{"formula": "BaH2SiP4O14", "sg": "P-1, no. 2", "case": "CB electrons", "xc": "HSE06+SOC", "thermoelectric power at 900 K and a carrier density of 1e+18 cm⁻³ [μV K⁻¹]": -557, "thermoelectric power at 900 K and a carrier density of 1e+19 cm⁻³ [μV K⁻¹]": -360, "thermoelectric power at 900 K and a carrier density of 1e+20 cm⁻³ [μV K⁻¹]": -174}